At the DFT (LDA) level, Cu5In4Sn (Cm) shows a N(E) within ~0.2 eV of E$_F$ of 0.298 states/eV per atom. According to vdW-DF2, PtTiSe$_4$ (P2/m) (remark: doubtful: so small a gap may close between the k-points) has a calculated band-gap energy of 0.03 eV. At the DFT-PBEsol level, KLaZr2O6 (I-42m) (+4.5% biaxial strain in the (100) plane) shows a calculated band-gap energy of 3.44 eV. At the PET-OMAD-S (machine-learned potential) level, NbKH$_3$ (Pm-3m) ((111) plane strained biaxially by +2%) shows a lowest Γ-point phonon frequency excluding acoustic modes (imaginary reported as negative) of 99.30 cm⁻¹. At the LDA+U level, Ba2CaTi3O9 (P-3m1) shows an average electron effective mass of 0.62 mₑ. At the PET-MAD-S 1.6 (machine-learned potential) level, AuSbTe$_2$ (R3m) shows an average volume per atom of 27.6 Å3/atom. According to PET-OMat-S (machine-learned potential), TaTiCN (P3m1) has a lowest Γ-point phonon frequency excluding acoustic modes (imaginary reported as negative) of 159.3 cm⁻¹. At the rev-vdW-DF2 level, FeB$_4$ (Pnnm) (remark: doubtful: it includes the strain energy of another functional's geometry) shows a ΔE$_f$ of -0.19 eV/atom.